DFT results

clean TiN(100) surface, surface Ti atom (bonded to 5 N, and to Si of the adsorbate; 0.1 Å below the adsorbate-free surface's top heavy atom) beside intact adsorbed SiI4, adsorbed at an areal density of 0.86/nm² by PBEsol ΔSCF on r²SCAN+rVV10 geometries (remark: its lab check passed, but had no case like this; partly dissociated, with a bond stretched by over 18%; at best metastable, as a reacted form is lower) => Ti 2p3/2 CLS relative to the substrate component -0.14 eV
hydroxylated (001) face of anatase-phase TiO2 bearing 4.7 terminal OH groups per square nanometer, surface Ti atom (bonded to 5 O and H; 1.7 Å below the adsorbate-free surface's top heavy atom) beside intact adsorbed SiH2Cl2, adsorbed at an areal density of 0.78/nm² by r²SCAN ΔSCF on r²SCAN+rVV10 geometries (remark: its lab check passed, but had no case like this; the real surface's full reconstruction is left out; partly dissociated, with a bond stretched by over 18%; less sure for a transition metal in a compound) => Ti 2p3/2 CLS relative to the substrate component 0.06 eV, Ti 2p3/2 CLS in the initial-state approximation, relative to the substrate peak -0.03 eV, final-state (screening) contribution to the Ti 2p3/2 binding energy shift from the substrate line 0.09 eV
clean C54 TiSi2(001) surface, surface Ti atom (bonded to 7 Si, and to F and C of the adsorbate; level with the adsorbate-free surface's top heavy atom; one of 2 alike) beside intact adsorbed CF2, adsorbed at an areal density of 0.64/nm² by r²SCAN ΔSCF on r²SCAN+rVV10 geometries (remark: its lab check passed, but had no case like this; the thin slab distorts; the surface is metastable, as it has a lower form; at best metastable, as a reacted form is lower) => Ti 2p3/2 CLS relative to the substrate component 0.52 eV, Ti 2p3/2 CLS in the initial-state approximation, relative to the substrate peak 0.94 eV, final-state (screening) contribution to the Ti 2p3/2 binding energy shift from the substrate line -0.42 eV